Simulation summary

## single Sn atom on free-standing monolayer 1H-MoS2 with a single Mo vacancy
HSE06+rVV10 on r2SCAN+rVV10 geometries results
remark: the same calculation in r2SCAN+rVV10 missed its lab check
adsorption energy at the most stable site, relative to the isolated atom (positive = bound): 6.67 eV
transition-state energy for penetration relative to the free atom: -4.33 eV
lowest-energy-site energy with respect to an adatom on the pristine monolayer: -5.51 eV
ETS for penetration vs. adatom on the pristine sheet: -3.17 eV

## isolated Sn atom on unsupported graphene with a tetravacancy centred on one C site, its three neighbours also missing
RPBE on r2SCAN+rVV10 geometries results
remark: the same calculation in r2SCAN+rVV10 missed its lab check
adsorption energy at the most stable site, relative to the isolated atom (positive = bound): 1.24 eV
lowest-energy-site energy with respect to an adatom on the pristine monolayer: -1.27 eV

## aluminum (Al) [Fm-3m], pair of substitutional copper (replacing aluminum) and interstitial nitrogen atoms, 108 atoms in the defect-free supercell
PBEsol on rescaled r2SCAN geometries results
remark: not checked against measurements; takes r2SCAN's k-mesh correction, which is too large for this functional; may not be converged with the k-mesh
maximum binding energy among the configurations examined (attraction positive): 0.036 eV

## single Ca atom on free-standing monolayer 1H-MoS2 with a single Mo vacancy
RPBE on r2SCAN+rVV10 geometries results
remark: the same calculation in r2SCAN+rVV10 missed its lab check
adsorption energy at the most stable site, relative to the isolated atom (positive = bound): 5.23 eV
transition-state energy for penetration relative to the free atom: -3.77 eV
lowest-energy-site energy with respect to an adatom on the pristine monolayer: -4.48 eV
ETS for penetration vs. adatom on the pristine sheet: -3.02 eV

## isolated Ru atom on unsupported graphene with a tetravacancy centred on one C site, its three neighbours also missing
RPBE on r2SCAN+rVV10 geometries results
remark: the same calculation in r2SCAN+rVV10 missed its lab check
adsorption energy at the most stable site, relative to the isolated atom (positive = bound): 4.34 eV
lowest-energy-site energy with respect to an adatom on the pristine monolayer: -3.42 eV

## one Sc atom on free-standing pristine monolayer 1T-PtSe2
r2SCAN+rVV10 results
remark: this method missed its lab check
adsorption energy at the most stable site, relative to the isolated atom (positive = bound): 5.81 eV
energy of the Sc atom at its global minimum site, bulk Sc as reference: -1.61 eV

## one Pd atom on free-standing graphene with a single C vacancy under 6% biaxial tensile strain
HSE06+rVV10 on r2SCAN+rVV10 geometries results
remark: the same calculation in r2SCAN+rVV10 missed its lab check
adsorption energy at the most stable site, relative to the isolated atom (positive = bound): 6.15 eV
transition-state energy for penetration relative to the free atom: -4.89 eV
lowest-energy-site energy with respect to an adatom on the pristine monolayer: -4.56 eV
ETS for penetration vs. adatom on the pristine sheet: -3.31 eV

## single W atom on suspended pristine single-layer h-BN, 2% biaxial tension applied
HSE06+rVV10 on r2SCAN+rVV10 geometries results
remark: the same calculation in r2SCAN+rVV10 missed its lab check
adsorption energy at the most stable site, relative to the isolated atom (positive = bound): 0.36 eV

## one Ta atom on free-standing monolayer 1H-WS2 with one W vacancy
RPBE on r2SCAN+rVV10 geometries results
remark: the same calculation in r2SCAN+rVV10 missed its lab check
adsorption energy at the most stable site, relative to the isolated atom (positive = bound): 14.19 eV
lowest-energy-site energy with respect to an adatom on the pristine monolayer: -12.65 eV

## copper (Cu) [Fm-3m], pair of substitutional chlorine (replacing copper) and interstitial oxygen atoms, 3.53 Å pair in a 108-site cell, 1 host atom common to both first shells, O–Cu coordination number 6
RPBE on rescaled r2SCAN geometries results
remark: not checked against measurements
pair binding energy (positive when binding is favorable): 0.053 eV

## iridium (Ir) [Fm-3m], pair of off-center substitutional O atoms on Ir sites, 108 atoms in the defect-free supercell
RPBE on rescaled r2SCAN geometries results
remark: the same calculation in r2SCAN missed its lab check on indium's pairs in Cu and Ag; may include binding to the vacancy beside O; the two sharing one site, which wasn't tried, may be lower; the interaction reaches far, so further shells and periodic images may matter
maximum binding energy among the configurations examined (attraction positive): 0.756 eV

## isolated K atom on unsupported graphene with a tetravacancy centred on one C site, its three neighbours also missing
HSE06+rVV10 on r2SCAN+rVV10 geometries results
remark: the same calculation in r2SCAN+rVV10 missed its lab check
adsorption energy at the most stable site, relative to the isolated atom (positive = bound): 3.07 eV
transition-state energy for penetration relative to the free atom: 0.10 eV
lowest-energy-site energy with respect to an adatom on the pristine monolayer: -1.73 eV
ETS for penetration vs. adatom on the pristine sheet: 1.44 eV